Simulation summary

## FeNiP in No. 189
r2SCAN meta-GGA results
average Bader volume per Fe atom: 9.5 Å^3
average Bader volume per Ni atom: 10.2 Å^3
average Bader volume per P atom: 13.2 Å^3

## KY(CO3)2 in No. 15
r2SCAN meta-GGA results
distance to the convex hull: 0.0 meV per atom
atomisation energy per atom: 6.05 eV per atom
theoretical density: 3.17 g/cm^3

## Sr3PtSb2 in No. 62
HSE06 hybrid DFT results
calculated E_gap: 0.37 eV

## Ca3Co8B6 in No. 69
r2SCAN meta-GGA results
shear modulus μ: 111 GPa
elastic modulus (E): 275 GPa
Poisson ratio (ν): 0.24
theoretical density: 5.85 g/cm^3
hydrostatic bulk modulus: 178 GPa
universal anisotropy index A^U: 0.11

## Nb3AlC in No. 63
r2SCAN meta-GGA results
stiffness coefficient c11: 305 GPa
stiffness coefficient c12: 173 GPa
stiffness coefficient c13: 142 GPa
stiffness coefficient c22: 275 GPa
stiffness coefficient c23: 106 GPa
stiffness coefficient c33: 374 GPa

## Rb3PtO2 in Pnnm
r²SCAN+rVV10 results
calculated minimum direct energy gap: 0.39 eV
calculated E_g (with SOC): 0.33 eV

## Sr2Au3Sn4Bi in No. 115
r2SCAN meta-GGA results
L* (CIELAB colour): 80
colour parameter a*: 1
b*: 0.00
CIELAB chroma C*: 1

## PrMoO4Br in No. 2
r2SCAN meta-GGA results
remark: 4f levels left out
calculated E_gap: 2.42 eV

## CsYI4 in No. 15
r²SCAN+rVV10 results
d_NN(Y–I): 2.95 Å
d_NN(Cs–I): 3.72 Å

## LaPtSi in No. 109
r2SCAN meta-GGA results
L* (CIELAB colour): 70
colour parameter a*: 7
b*: 7
CIELAB chroma C*: 10

## C4H3Br3N2 in P-1
r²SCAN+rVV10 shifted to the HSE06 gap results
long-wavelength refractive index: 1.80
high-frequency dielectric constant ε_∞: 3.22
refractive index at 589 nm: 1.83
birefringence in the long-wavelength limit: 0.205
Δn at 589 nm: 0.220
Abbe no.: 33

## Tl3Cr2PuSe6 in No. 12
r²SCAN+rVV10 results
orbital-resolved DOS at E_F for Tl 6s (eV⁻¹ per Tl atom): 0.008
orbital-resolved DOS at E_F for Tl 6p (eV⁻¹ per Tl atom): 0.057
orbital-resolved DOS at E_F for Cr 3d (eV⁻¹ per Cr atom): 0.14
orbital-resolved DOS at E_F for Pu 6d (eV⁻¹ per Pu atom): 0.011
orbital-resolved DOS at E_F for Pu 5f (eV⁻¹ per Pu atom): 0.16
orbital-resolved DOS at E_F for Se 4p (eV⁻¹ per Se atom): 0.037